PBEsol predicts that cubic zinc-blende GaN with 8.33% of the cations substituted by Li and 16.7% by Hf (relaxed lattice parameters and positions (zero stress), one Ga$_{36}$Hf$_{8}$Li$_{4}$N$_{48}$ SQS, no configurational averaging) (remark: the same calculation in HSE06 missed its lab check) has a theoretical E$_{g}$ (counting any defect levels) of 0.58 eV. HSE06 on r2SCAN+rVV10 geometries predicts that o-HfO$_{2}$ (Pca2₁, polar) with 3.12% of O sites vacant and uncompensated ((111) film, 0% biaxial strain, Hf$_{32}$O$_{62}$ supercell, uniform switching with O crossing the cation planes via Pbcm) has a theoretical E$_{g}$ (at the transition state) of 2.60 eV. r2SCAN+rVV10 predicts that h-BN-like ZnO with 8.33% Ca substitution on the cation sublattice, layers constrained to be planar (pinned to the wurtzite polymorph's (0001) surface mesh, biaxial in-plane strain of -2%, cation disorder from a single Zn$_{44}$Ca$_{4}$O$_{48}$ SQS) (remark: the same calculation in HSE06 missed its lab check) has a theoretical E$_{g}$ (counting any defect levels) of 1.42 eV. HSE06 on r2SCAN+rVV10 geometries gives neodymium-doped HfO$_{2}$ in the polar Pca2_1 phase, Nd on 6.25% of cation sites with compensating V_O on 1.56% of O sites (film orientation (111), biaxial strain -2%, one Hf$_{30}$Nd$_{2}$O$_{63}$ SQS, switching path: uniform, via Pbcm, oxygen through the cation planes) (remark: 4f levels left out) a theoretical E$_{g}$ (at the transition state) of 4.86 eV.